DFT results

Calculations on the S-Ga pair (S$_{\mathrm{O}}$–Ga$_{\mathrm{Si}}$) in alpha-quartz silicon(IV) oxide (charge +2, C1 symmetry, local vibrational mode: the only one, mainly a stretch of O-S, in a phonon gap) with r²SCAN (remark: its lab check passed, but had no case like this; may lie within the host's longitudinal optical band) yield a harmonic wavenumber of 893 cm-1 and a harmonic wavenumber (³⁴S in place of ³²S at the defect's S) of 886 cm-1.